Simulation summary

rev-vdW-DF2 predicts that decomposition of adsorbed CH<sub>3</sub>NC(CH<sub>3</sub>)(O)O to adsorbed CH<sub>3</sub>C(O)O and adsorbed CH<sub>3</sub>N on the Cu(111) surface (remark: this method missed its lab check) has an activation energy from the adsorbed reactant of 0.41 eV.
rev-vdW-DF2//r2SCAN+rVV10 gives the reaction F* + H* → HF (ligand's removal by adsorbed hydrogen; following HF → F* + H*) on bare Mo(110) (1.12 nm² cell) (remark: not checked against measurements) a barrier height of 1.79 eV, a reverse barrier height with respect to the products in their adsorbed state of 0.10 eV and an E<sub>a</sub>,overall incl. desorption (largest energy increase from any state to a later one) of 2.00 eV.
RPBE predicts that RuAl (CsCl prototype), Σ5 (310)[001] symmetric tilt GB, Si on Ru site (one segregated atom for every 0.84 nm² of boundary) (remark: not checked against measurements) has an E<sub>seg</sub> at the most stable segregation site, relative to a substitutional site in bulk RuAl (negative if bound) of -1.63 eV.
r²SCAN gives an O atom (bonded to 2 In and 1 Ga; 3.12 Å from the defect) at an O vacancy (charge 0; the missing O was bonded to 1 In, 1 Ga and 1 Zn; nearest metals In at 1.7 Å, Ga at 1.7 Å, Zn at 2.4 Å, Ga at 3.0 Å and Zn at 3.7 Å) in low-density non-crystalline InGaZnO<sub>4</sub> (mass density 4.75 g/cm³) (remark: not checked against measurements; a learned potential made the glass; with the core hole its sign may differ) a ΔE<sub>B</sub>(O 1s, initial state) with respect to the pristine-film O average of -0.13 eV and an initial-state ΔBE(O 1s) vs. the same atom without the defect of -0.01 eV.
scalar-relativistic r2SCAN gives a pair of neutral Si and Ti atoms in vacuum (lowest-lying electronic state obtained) an excitation energy from the lowest to the next electron configuration found at 0.9 Å of 0.24 eV, an excitation energy from the lowest to the next electron configuration found at 1 Å of 0.13 eV, an excitation energy from the lowest to the next electron configuration found at 1.1 Å of 0.56 eV, an excitation energy from the lowest to the next electron configuration found at 1.2 Å of 0.37 eV, an excitation energy from the lowest to the next electron configuration found at 1.3 Å of 0.26 eV and an excitation energy from the lowest to the next electron configuration found at 1.4 Å of 0.17 eV.
optB88-vdW//rev-vdW-DF2 predicts that H loss from adsorbed CCHCHCHC to give CCHCHCC* and H* on the Al/Ni termination of NiAl(110) after preadsorption of 8.5 O atoms nm⁻² (periodic surface cell of 0.94 square nanometres) (remark: the same calculation in rev-vdW-DF2 missed its lab check on clean surfaces' barriers; the surface itself rearranges; the layer rearranges into a higher form than its reference, and a lower one may exist) has a change in apparent activation energy relative to the clean surface, both measured from the gas phase of 0.80 eV.
GGA-PBEsol gives indium(III) phosphide [F-43m] ((111)[11-2] shear with a fixed superimposed hydrostatic pressure of 8 GPa, other stresses relaxed to their hydrostatic values, stress and strain in excess of the hydrostatic preload) (remark: not checked against measurements) an ideal shear strength (first maximum of the true stress) of 2.57 GPa and an engineering shear strain γ at the ideal shear strength of 24.5 %.
GGA-PBEsol predicts that IrBi2 [P21/c] (r2SCAN structure, axes b < a < c) (remark: without dispersion, so weakly bound layers or chains may lie too far apart) has an average Fermi velocity of 5.01 ×10⁵ m/s.